DFT results

orthorhombic intermetallic Ca<sub>2</sub>PtCuAl<sub>4</sub> (space group No. 38) by SevenNet-l3i5 (machine-learned potential) (remark: without LO-TO splitting) => top zone-centre optical mode 295 cm^-1
tetragonal intermetallic HfMnPd<sub>6</sub> (space group No. 123) by DFT-PBEsol (remark: without LO-TO splitting) => top zone-centre optical mode 215 cm^-1
orthorhombic HgZn<sub>2</sub>Te<sub>3</sub> (mercury zinc telluride) (space group No. 44) by DFT-PBEsol (remark: without LO-TO splitting) => top zone-centre optical mode 184 cm^-1
tetragonal intermetallic La<sub>2</sub>Ag<sub>3</sub>AlSn<sub>4</sub> (space group No. 115) by PET-OMAD-S (machine-learned potential) (remark: without LO-TO splitting) => top zone-centre optical mode 244 cm^-1